First-principles data

| Compound | Space group | Case | Theory | Remark | Result |
|---|---|---|---|---|---|
| Ba3InSe4Cl | I4/mcm | neutral native In interstitial, 36-atom host supercell, chemical potentials taken from the elemental phases | DFT-HSE06 | doubtful: it includes the strain energy of another functional's geometry | defect formation energy 2.84 eV |
| Nd2Cu2Cd | Cmmm | - | MACE-MPA-0 (machine-learned potential) | - | V/N 23.3 Å^3/atom |
| C2N2H5Cl | Cmc21 | sheet, number of layers: 1 | HSE06+D3 | doubtful | ionization potential (IP) 8.34 eV |
| ZrAg2In | P4mm | - | DFT-PBEsol | - | elastic stiffness c13 105.4 GPa; elastic stiffness c33 115.8 GPa; elastic stiffness c44 63.71 GPa; ν (Hill average) 0.381; longitudinal sound velocity v_l (polycrystalline) 3.994 km/s; speed of sound (shear waves, polycrystal) 1.753 km/s |